Simulation summary

[WC] cubic PtScLiSi in F-43m, under biaxial strain of +1% in the (001) plane: strain energy per atom = 1.461 meV atom⁻¹, average in-plane normal stress (+ tensile, − compressive) = 1.669 GPa
[DFT-LDA] cubic WN₂ in Fd-3m, under biaxial strain of +2.4% in the (001) plane: strain energy per atom = 9.059 meV atom⁻¹, average in-plane normal stress (+ tensile, − compressive) = 2.560 GPa
[DFT (PBEsol)] hexagonal CrSi₂, under biaxial strain of -1% in the (0001) plane: strain energy per atom = 3.360 meV atom⁻¹, average in-plane normal stress (+ tensile, − compressive) = -4.758 GPa
[CHGNet 0.3.0 (machine-learned potential)] brookite TiO2 in Pbca, +2.25% shear strain between [100] and [001]: strain energy per atom = 1.098 meV atom⁻¹, τ_shear = 1.421 GPa
[DFT (PBEsol)] orthorhombic Zn₄BeSeTe₄ in Imm2, under biaxial strain of -0.75% in the (001) plane: strain energy per atom = 0.682 meV atom⁻¹, average in-plane normal stress (+ tensile, − compressive) = -0.577 GPa
[DFT (PBEsol)] rhombohedral Al₂In₅P₄As₃ in R3m, under biaxial strain of +2.4% in the (0001) plane: strain energy per atom = 11.88 meV atom⁻¹, average in-plane normal stress (+ tensile, − compressive) = 3.065 GPa
[PET-OMat-S (machine-learned potential)] tetragonal SnCaTe₂ in P4/mmm, under biaxial strain of -1.5% in the (001) plane: strain energy per atom = 5.003 meV atom⁻¹, average in-plane normal stress (+ tensile, − compressive) = -1.683 GPa
[PET-OMat-S (machine-learned potential)] monoclinic Y₂C₃N₆ in C2/m, under biaxial strain of +1.2% in the (001) plane: strain energy per atom = 1.730 meV atom⁻¹, average in-plane normal stress (+ tensile, − compressive) = 1.716 GPa